r2SCAN meta-GGA gives a Si-for-O substitution in β-gallium oxide [C2/m, monoclinic] (4i Wyckoff site, 3 Ga neighbours, mean distance 1.87 Å) a QTAIM charge of the Si atom with the defect in the +6 charge state of 3.33 e. r2SCAN meta-GGA predicts that a Si-for-Ga substitution in luzonite Ga₃AlAs₄ [P4̄3m, cubic] (ordered alloy) has a QTAIM charge of the Si atom with the defect in the +1 charge state of 1.20 e.